| Compound | Case | Method | Remark | Molybdenum 3d5/2 electron binding energy below the Fermi level after calibration against a single experimental peak [eV] | XPS chemical shift of Mo 3d5/2 from the substrate component [eV] |
|---|---|---|---|---|---|
| p(2×1)-O/Mo(110) (0.5 ML, threefold hollow) | surface Mo atom (bonded to O and 10 Mo, and to F of the adsorbate; 1.1 Å below the adsorbate-free surface's top heavy atom; one of 3 alike) beside intact adsorbed hexafluorobutadiene, adsorbed at a surface density of 0.89 × 10¹⁴ per cm² | PBEsol ΔSCF on r2SCAN+rVV10 geometries | its lab check passed, but had no case like this; a bond of the surface opens | 228.11 | 0.21 |